With r²SCAN+rVV10, we obtain for the reaction O-H* + O-Ta(NMe2)4* → (O)2Ta(NMe2)3* + HNMe2 (later ligand exchange; following O-H* + Ta(NMe2)5 → O-Ta(NMe2)4* + HNMe2; the grafted Ta is bonded to two O of the surface) on hydroxylated m-ZrO$_2$(001) with 7.5 bridging OH per nm² (1.07 nm² cell) (remark: not checked against measurements) a reaction energy, separated-product limit, at the best site found of 0.72 eV and a reaction energy to the adsorbed products, before desorption of -0.41 eV. Calculations on the Al-N pair ($\mathrm{Al_{Ga}}$–$\mathrm{N_{i}}$) in wurtzite gallium(III) nitride [P6$_3$mc, no. 186] (charge +2, C1 symmetry, local vibrational mode: the 6th highest of 8, mostly of atoms other than the defect's N and Al, in a phonon gap) with r2SCAN meta-GGA (remark: its lab check passed, but had no case like this) yield a ¹⁴N → ¹⁵N isotope shift of the harmonic frequency for an N atom 1.18 Å from the defect N atom of -12.4 cm⁻¹. With DFT-LDA, we obtain for tetragonal (P42/nmc) ZrO2 with Ga on 6.25% of the cation sites and compensating vacancies on 1.56% of the O sites (clamped to the polar phase's (001) plane at -1% biaxial strain, in its own lowest orientation, one quasi-random Zr30Ga2O63 cell) (remark: the same calculation in r2SCAN+rVV10 missed its lab check) a relative energy (polar Pca2_1 film = 0) of -20.7 meV per formula unit. With rev-vdW-DF2, we obtain for decomposition of adsorbed CH$_2$CN to adsorbed CH$_2$ and adsorbed CN on Hf/N-terminated HfN(100) a d(C–C) at the saddle point for the bond being cleaved of 1.92 angstrom, a magnitude of the TS imaginary frequency with the slab atoms held fixed of 359 cm⁻¹, a q$_{ads}$(TS), net Bader charge of -1.57 e and a zero-point vibrational energy correction to the forward reaction barrier of -0.09 eV. With r2SCAN meta-GGA, we obtain for the C-Li pair (CO–LiGa) in beta-gallium(III) oxide [C2/m, no. 12] (charge +2, on the O site with 3 Ga at 1.84 to 1.94 Å, the O site with 4 Ga at 1.87 to 2.07 Å and the Ga site with 6 O at 1.94 to 2.08 Å) (remark: such values missed their lab check, which had only other elements) a ΔE$_B$(Ga 2p) w.r.t. perfect bulk (initial-state approx., 1 atom, 2.7 Å from defect center) of 1.08 eV, a ΔE$_B$(Ga 2p) w.r.t. perfect bulk (initial-state approx., 1 atom, 2.9 Å from defect center) of 0.98 eV, an initial-state Ga 2p BE shift vs. pristine bulk (one atom at 3.0 Å from the defect center, lower-valued of 2 distinct environments there) of 0.97 eV, a Ga 2p BE(defective) − BE(pristine), initial state only, single atom, higher-valued of 2 kinds of site at 3.0 Å from the defect centre of 1.05 eV, a ΔE$_B$(Ga 2p) w.r.t. perfect bulk (initial-state approx., 1 atom, 3.4 Å from defect center) of 0.94 eV and an initial-state Ga 2p BE shift vs. pristine bulk (one atom at 3.7 Å from the defect center, lower-valued of 2 distinct environments there) of 0.92 eV. With PBEsol ΔSCF on r²SCAN+rVV10 geometries, we obtain for a C atom (bonded to 3 H and N; 1.7 Å above the adsorbate-free surface's top heavy atom) of intact adsorbed HfCp(NMe2)3 on fluorinated ($\bar{1}$11) surface of monoclinic HfO$_2$ with 18.3 F atoms per nm² (coverage 0.76 per nm²) (remark: its lab check passed, but had no case like this; the surface is metastable, as it has a lower form; a bond of the surface opens) a C 1s BE (vs. E$_{vac}$ of the adsorbate-free surface, one-point calibration to experiment) of 291.36 eV. With r²SCAN on HSE06 geometries, we obtain for a Zn substitutional on Al (ZnAl) in wurtzite aluminum nitride (charge +1, spin 1, about Cs symmetry, nucleus: Zn with 4 N at 1.92 to 2.15 Å, part of the defect, 2.12 Å from the atom with the most spin) a ⁶⁷Zn quadrupolar coupling constant C$_Q$ of -39.4 MHz and a net spin within the atom's Voronoi cell of 0.113 electrons. With r2SCAN meta-GGA, we obtain for O_i near the SiO$_2$/Al$_{0.25}$Ga$_{0.75}$N interface, both polar faces of Al$_{0.25}$Ga$_{0.75}$N (0.3 Å into the amorphous SiO2 from interface 2, the N face, (000-1), of Al0.25Ga0.75N against SiO2, bonded to 1 Ga + 1 O + 1 Si at charge +2, bonded to 1 Ga + 1 Si at charge -2) (remark: one site in one model; the defect moves or rebonds away from this site; not converged with the cell's size; an unsure charge correction; its depth differs with its charge; the same calculation in HSE06 missed its lab check) a defect effective U parameter centered on charge state -1 of -2.03 eV. With rev-vdW-DF2, we obtain for the band of the bend of OH bonded to Si (mixed with the Si-O stretch of OH bonded to Si; motion of the slab's own bonds; one mode per cell) at the reacting site before the step O-MoCl3(OH)* + H2O → O-MoCl2(OH)2* + HCl (earlier: MoCl5 binds at O-H and loses Cl as HCl, then H2O replaces the grafted group's Cl with OH, releasing HCl) on (101) surface of α-cristobalite SiO$_2$ with 4.9 Q³ silanols/nm² (1.6 nm² cell) (remark: such values missed their lab check in r2SCAN+rVV10) a ν̃_harm of 970 cm⁻¹. Calculations on molybdenum substituted for nickel at the Σ11 (113)[1$\bar{1}$0] symmetrical tilt grain boundary in fluorite-structured NiSi$_2$ (one solute atom per 0.72 nm²) with DFT (PBEsol) (remark: not checked against measurements; the cut leaves faces that lie above the crystal's plain ones) yield a Rice-Wang embrittlement energy per solute atom, signed negative for embrittlers and positive for cohesion enhancers, solute at its lowest-energy site on either fracture surface of 0.45 eV. With LAK on r²SCAN geometries, we obtain for an O atom (bonded to 1 In and 2 Ga; 2.71 Å from the defect) at an O vacancy holding one H (charge -1; as H on metal; the missing O was bonded to 2 In and 1 Zn; nearest metals In at 1.8 Å, In at 1.9 Å, Zn at 2.2 Å, Ga at 3.3 Å and Zn at 3.5 Å) in a-InGaZnO$_4$ (cooling rate 3 K/ps) (remark: such values missed their lab check; a learned potential made the glass; it may ionize in a larger cell; metals trap two of the electrons, and in HSE06 such forms are almost never as stable as charge +1) a nuclear quadrupole coupling constant C_Q of ¹⁷O of 5.27 MHz. With transition-state theory on r²SCAN+rVV10, we obtain for the reaction Si-CH3 + HBr → Si-Br + CH4 of one molecule with one Si-CH3 bond in organosilica glass (SiCOH) with Si:CH3 = 3:1 (model composition Si$_{30}$C$_{10}$O$_{55}$H$_{30}$) (at one 1.83 Å bond picked as typical, with the attacked Si bonded to 3 O and 1 C, and the leaving C to 3 H and 1 Si at angles of 110°, 111° and 111° to the bond) (remark: not checked against measurements; the glass is a bond-switching model; may be several orders of magnitude too high; no tunnelling or back reaction) a log10 rate coefficient (s⁻¹, molecule already at the bond, 25 °C) of -19.3 and a log10 of the reaction rate per bond in s⁻¹ at 25 °C, in equilibrium with the gas at 1 bar of -24.9. Calculations on the reaction Rh(CH2CHCH2)(CO)2* → Rh(CH2CHCH2)(CO)* + CO* on Al/Rh-terminated RhAl(110) precovered with 7.9 H per nm² (1.01 nm² cell) with rev-vdW-DF2 yield a transition-state Rh–C bond length for the bond being broken of 2.86 angstrom, a magnitude of the TS imaginary frequency with the slab atoms held fixed of 63 cm⁻¹, a q$_{ads}$(TS), net Bader charge of -0.69 e and a zero-point vibrational energy correction to the forward reaction barrier of -0.01 eV. Calculations on a Na substitutional on Mg (NaMg) in ordered Mg$_{0.25}$Zn$_{0.75}$Se [P$\bar{4}$3m, no. 215] (an ordered alloy) with HSE06 hybrid DFT (remark: not converged with the cell's size; a lower state may be missing; a charge may not be stable; not checked against measurements) yield a ZPL of the conduction-band-to-defect transition (initial charge state 0) of 2.38 eV, a relaxation energy E$_{rel}$ (electron capture, initial charge 0) of 0.41 eV, a mean phonon energy ħω for electron capture at q = 0 of 21 meV, a lower bound to the Huang-Rhys S factor for electron capture at a centre in charge state 0 of 19.4, a classical nonradiative multiphonon (NMP) barrier for electron capture in charge state 0 of 2.33 eV and a luminescence peak if a centre of charge 0 captures an electron radiatively of 1.96 eV. With r²SCAN+rVV10, we obtain for the etch step (*Si)GeF3 + HF(g) → *SiH + GeF4(g) (HF breaking the last Ge-Si back bond; once the site has reacted with 2 HF) on H-covered Si$_{0.5}$Ge$_{0.5}$(100) surface (2×1, 1 H on each dimer atom) (at the Ge that starts bonded to F at 1.73, F at 1.75, F at 1.75 and Si at 2.39 Å, whose 2.39 Å bond breaks, 1.22 nm² cell) (remark: one random arrangement of the alloy) a ZPE correction to E$_a$ (adsorbed state → TS) of -0.16 eV, a vibrational zero-point correction to the saddle-point energy relative to the infinitely separated reactants of -0.09 eV and a zero-point energy term in the adsorption energy of the pre-reaction complex of 0.07 eV. Calculations on the reaction Si-O + HBr → Si-Br + H-O of one molecule with one Si-O bond in HfSiO$_4$ (amorphous) (mean over 3 typical bonds) with r²SCAN+rVV10 (remark: this method missed its lab check on reaction energies; a learned potential made the glass; the search is unsure in glasses with a metal; many such bonds gave no path; at some sites the attacked bond doesn't fully break) yield a reaction energy relative to the gas-phase molecule and the pristine glass (negative = exothermic) of 1.02 eV. With RPBE at r²SCAN's lattice, we obtain for N on Te's site in ZnTe [F-43m] (charge -1, Td symmetry) an average N–Zn bond length (4 bonds of the defect N, 64-site supercell, single k-point) of 2.004 angstrom. With r²SCAN+rVV10, we obtain for the etch reaction FeCl2(s) + 2 HI(g) → FeI2(g) + 2 HCl(g) of FeCl$_2$(s) [C2/m] an overall ΔE per removed atom of 1.96 eV. Calculations on a single Pb adatom on bare InP(110) with transition-state theory on r²SCAN+rVV10 (remark: this method missed its lab check on barriers) yield a Γ$_{hop}$ per path in the easiest direction at 25 °C of 100000 s⁻¹, a Γ$_{hop}$ per path in the easiest direction at 100 °C of 2.8e+06 s⁻¹, a Γ$_{hop}$ per path in the easiest direction at 250 °C of 1.2e+08 s⁻¹ and a Γ$_{hop}$ per path in the easiest direction at 400 °C of 1e+09 s⁻¹. Calculations on a surface Pt atom (bonded to 9 Pt, and to O of the adsorbate; 0.1 Å above the adsorbate-free surface's top heavy atom; one of 3 alike) beside reacted H2O2 (split into 2 × OH (on Pt)) on Pt(111) (clean surface) (coverage 0.94 per nm²) with RPBE ΔSCF on r²SCAN+rVV10 geometries (remark: other products may be lower) yield a binding energy of the Pt 4f7/2 photoemission line (zero at the Fermi level, calibrated using one measured line) of 71.17 eV and a Pt 4f7/2 relative binding energy (substrate line set to zero) of 0.11 eV. With LAK on r²SCAN geometries, we obtain for an In atom (bonded to 5 O; 2.55 Å from the defect) at interstitial H (charge +1; as a hydroxyl; nearest metals In at 2.4 Å, In at 2.6 Å, In at 2.6 Å, In at 2.8 Å and In at 2.9 Å) in indium gallium oxide (amorphous, 3 In per 1 Ga) (remark: such values missed their lab check, which had only other elements; a learned potential made the glass) a C_Q(¹¹⁵In) of -196 MHz. Calculations on an O atom (bonded to 3 Ga; 3.49 Å from the defect) at an O vacancy holding one H (charge +1; as H on metal; the missing O was bonded to 2 In and 2 Ga; nearest metals Ga at 1.9 Å, In at 2.1 Å, In at 2.3 Å, Ga at 2.5 Å and Ga at 3.7 Å) in amorphous In-Ga oxide (In:Ga = 1:2) with r2SCAN meta-GGA (remark: not checked against measurements; a learned potential made the glass; the structure isn't a minimum in HSE06; without the cell's charged background, about 0.2 eV higher per unit of positive charge; with the core hole its sign may differ) yield an initial-state O 1s core-level shift (CLS) from the mean O binding energy in the defect-free film of 0.20 eV and an initial-state O 1s core-level binding energy shift relative to the same atom in the defect-free structure of 0.19 eV. With ωB97X-D3(BJ), we obtain for an intermediate of the gas-phase ligand exchange Co(Me-amd)2 + SiH2Cl2 → Co(Me-amd)Cl + SiH2ClN(C(CH3)(NCH3))(CH3) (quartet, with both the old and the new bonds; Me-amd: N,N'-dimethylacetamidinate) a net unpaired spin population on the atoms from the first reactant of 2.90. With TASK on r²SCAN geometries, we obtain for Ge-doped AlSb (F-43m, 5.4×10²⁰ cm⁻³, 3.12% of Sb sites substituted) (periodic array of neutral dopants, at the undoped r2SCAN+rVV10 lattice, no spin-orbit coupling) (remark: not checked against measurements) an rms hole–defect scattering matrix element of the dopant multiplied by supercell volume Ω, for q = 0.51 Å⁻¹ at 0.21 eV from the valence band maximum of 44 eV Å³. With r²SCAN-D4//ωB97X-D3(BJ), we obtain for gaseous Ti(OtBu) (name: (tert-butoxo)titanium) (remark: not checked against measurements; a ground state's spin is unsure; this method's vertical and adiabatic electronic energies are in an impossible order, so at least one is poor) a vertical ionization energy of 5.63 eV, a first adiabatic ionization energy (cation relaxes to a rearranged structure) of 5.81 eV and an electron affinity E(optimized neutral) − E(optimized anion) of 0.85 eV. Calculations on Ga on Hf's site next to interstitial H in HfZrO4 [Pc] (polar orthorhombic phase, Hf and Zr in alternate (001) planes, charge -1, spin 1/2, about C1 symmetry, nucleus: Hf with 7 O at 2.05 to 2.25 Å, 3.39 Å from the atom with the most spin) with HSE06 hybrid DFT (remark: this charge is never the stable one) yield a net spin within the atom's Voronoi cell of 0.003 electrons and a N$_d$↑ − N$_d$↓ in the atom's PAW sphere of 0.003 electrons. Calculations on the reaction CH3* + H* → CH4(g) (recombinative desorption) at two bonded surface atoms (In-CH3 and N-H) on otherwise clean (11$\bar{2}$0)-oriented InN surface (1.40 nm² cell) with ωB97M-V//r²SCAN+rVV10 (remark: r2SCAN+rVV10 missed its lab check on barriers; a higher saddle may lie on the way; the saddle covers only a later part of the step; the surface rearranged as it relaxed) yield an activation barrier of 1.92 eV. With G0W0@ωB97X-D3(BJ)//ωB97X-D3(BJ), we obtain for gaseous RuF5 (name: ruthenium pentafluoride) (remark: not checked against measurements) a binding energy of occupied level 7 counted down from the HOMO, degenerate levels counted once of 16.1 eV, a binding energy of occupied level 8 counted down from the HOMO, degenerate levels counted once of 16.7 eV, a binding energy of occupied level 9 counted down from the HOMO, degenerate levels counted once of 17.2 eV, a binding energy of occupied level 10 counted down from the HOMO, degenerate levels counted once of 17.8 eV, a binding energy of occupied level 11 counted down from the HOMO, degenerate levels counted once of 18.9 eV and a binding energy of occupied level 12 counted down from the HOMO, degenerate levels counted once of 19.3 eV. Calculations on a neutral Mg atom on Ga's site in clean (110)-oriented GaAs surface (1.35 nm² cell) with r²SCAN+rVV10 yield a q$_{Bader}$(Mg), first atomic layer of 1.55 e, a Bader charge of Mg in the second atomic layer of 1.59 e, a Bader charge of Mg in the second subsurface layer of 1.59 e, an atoms-in-molecules charge of Mg, fourth atomic layer of 1.59 e and a Bader charge of Mg in the fifth subsurface layer of 1.59 e. With HSE06 hybrid DFT, we obtain for N on Si's site with added H near the interface of SiO2 on Si0.75Ge0.25(001) strained to Si (3.8 Å into the Si0.75Ge0.25 from interface 1) (remark: one site in one model; the passivant doesn't stay bonded at the defect) a M$_{tot}$ (spin) for charge state 0 of 0.00 μB. With TASK, we obtain for an interstitial O atom near the interface of a SiO$_2$ layer on Si(110) (1.2 Å into the Si from interface 2, bonded to 2 Si at charge 0, bonded to 2 Si at charge -2) (remark: one site in one model; one charge is only metastable; its rebonding leaves an atom further out short of a bond; the same calculation in HSE06 missed its lab check) a 0/-2 trap level above the silicon valence band edge of 2.43 eV. With RPBE on r²SCAN geometries, we obtain for Ag diffusion by exchange with a vacancy in Ta$_2$AlC [P6$_3$/mmc, no. 194] (on Al's site, paired with a vacancy of Al) (remark: not checked against measurements) an impurity–vacancy binding energy (positive if attractive) of -0.10 eV.